{"compound": "threefold-coordinated Si defect (bonded to three Si) to which O is added, near the interface of HfSiO4 on (001)-oriented Si", "system": "d = 0.6 Å into Si, interface 2: lower Si(001)/HfSiO4", "method": "r2SCAN", "remark": "one site in one model; the site was built around H, so may be tight; a lower structure may be missing; the passivant also bonds to other atoms; includes a wider rearrangement of the stack; not checked against measurements", "passivation reaction energy (negative if exothermic) exchanging atoms with O2 molecules (Fermi level at mid-gap of Si) [eV]": -3.04, "passivation reaction energy (negative if exothermic) from H2O, releasing H2 (Fermi level at mid-gap of Si) [eV]": -0.55}
{"compound": "N vacancy with added O near the interface of Si3N4 on the polar faces of Al0.25Ga0.75N", "system": "N-face (000-1) Al0.25Ga0.75N/a-Si3N4 interface 2, 1.4 Å into the Si3N4", "method": "r2SCAN", "remark": "one site in one model; not checked against measurements", "passivation reaction energy (negative if exothermic) exchanging atoms with O2 molecules (Fermi level at mid-gap of Al0.25Ga0.75N) [eV]": -5.00, "passivation reaction energy (negative if exothermic) from H2O, releasing H2 (Fermi level at mid-gap of Al0.25Ga0.75N) [eV]": -2.51}